DFT results

crystal, symmetry, case, observed, functional, remark, surface energy [J/m2]
barium tin sulfide BaSnS2, P21/c, "(010)-oriented surface, 5.9 Å film", -, PET-OMAD-S (machine-learned potential), -, 0.21
NaSi2N3(110), Cmc21, 14.3 Å film, -, PBEsol, -, 1.51
Zr4CuHg intermetallic, P4/mmm, "(101)-oriented surface, 12.4 Å film", -, vdW-DF-cx, doubtful: it includes the strain energy of another functional's geometry, 2.27
HfZrN2, P4/mmm, "(110) surface, 4.6 Å film", -, MACE-MPA-0 (machine-learned potential), -, 1.35
bcc iron(111), Im-3m, 4.9 Å film, Fe (Im-3m): mean surface energy = 2.1 J/m² (generally measured just below the melting point), revPBE, doubtful: it includes the strain energy of another functional's geometry, 2.59
ordered Sn0.5Ge0.5O2(100), P-421m, 6.9 Å film, -, PBEsol, -, 1.09
ordered Hf0.5Ti0.5O2(100), Pmn21, 3.9 Å film, -, SevenNet-0 (machine-learned potential), -, 0.47
calcium gallium antimonide Ca2GaSb, Amm2, "(010)-oriented surface, 9.2 Å film", -, PET-OMAD-S (machine-learned potential), -, 0.74
Na3Cl2Br, P-6m2, "(11-20) surface, 4.0 Å film", -, PBEsol+D3, -, 0.40
yttrium sesquichloride(010), C2/m, 7.7 Å film, -, PET-MAD-S 1.6 (machine-learned potential), -, 0.64
HfZr2CN2(010), Imm2, 6.9 Å film, -, SevenNet-l3i5 (machine-learned potential), -, 1.47
VW3 intermetallic, Cmmm, "(010)-oriented surface, 4.4 Å film", -, r2SCAN, -, 3.37
SrCaPCl(110), P4/mmm, 6.1 Å film, -, r2SCAN, -, 0.33
ScVGe4, F222, "(110) surface, 6.6 Å film", -, PBE, -, 1.08
ordered Mg0.25Zn0.75O(11-20), P3m1, 8.2 Å film, -, rigid-ion Morse (force field), -, 1.27
AlSb, F-43m, "(110) surface, 17.5 Å film", -, optB86b-vdW, doubtful: it includes the strain energy of another functional's geometry, 0.72
tantalum titanium carbide Ta2TiC3, P-3m1, "(10-10)-oriented surface, 5.4 Å film", -, PET-MAD-S 1.6 (machine-learned potential), -, 3.97
titanium monosilicide(100), Cmmm, 3.6 Å film, -, LDA, -, 1.88
rubidium lanthanum fluoride RbLaF4, R-3m, "(11-20)-oriented surface, 4.2 Å film", -, LDA, -, 0.45
fcc palladium(111), -, 6.8 Å film, "Pd (fcc, Fm-3m): mean surface energy = 2.1 J/m²", PW91, doubtful: it includes the strain energy of another functional's geometry, 1.35
β-gallium(III) oxide(001), -, 11.3 Å film, -, SevenNet-l3i5 (machine-learned potential), -, 0.98
pyrite-type nickel disulfide(001), -, 5.5 Å film, -, PBEsol, -, 0.36
W2Cr5 intermetallic, C2/m, "(110)-oriented surface, 12.0 Å film", -, optB88-vdW, doubtful: it includes the strain energy of another functional's geometry, 3.47
MnP-type nickel monosilicide(001), -, 8.3 Å film, -, PET-OMat-S (machine-learned potential), -, 1.81
lithium carbide LiC, Immm, "(010)-oriented surface, 21.7 Å film", -, PBEsol+D3, doubtful: it includes the strain energy of another functional's geometry, 1.17
ThPb intermetallic, R-3m, "(11-20)-oriented surface, 5.2 Å film", -, MACE-MPA-0 (machine-learned potential), -, 0.86
ilmenite-type magnesium metastannate(0001), -, 9.4 Å film, -, PBE+D3(BJ), doubtful: it includes the strain energy of another functional's geometry, 1.24
PtAu intermetallic, P-6m2, "(11-20)-oriented surface, 7.0 Å film", -, WC, doubtful: it includes the strain energy of another functional's geometry, 1.80
AlB2N2P(100), Imm2, 7.7 Å film, -, PBE+D3, doubtful: it includes the strain energy of another functional's geometry, 1.54
K2NiAs2, Cmcm, "(100) surface, 6.4 Å film", -, PBE, doubtful: it includes the strain energy of another functional's geometry, 0.31
WMoSi4, C2/m, "(100) surface, 4.0 Å film", -, PBEsol, -, 2.50
vanadium silicide VSi, Amm2, "(010)-oriented surface, 10.5 Å film", -, PBEsol, doubtful: it includes the strain energy of another functional's geometry, 2.38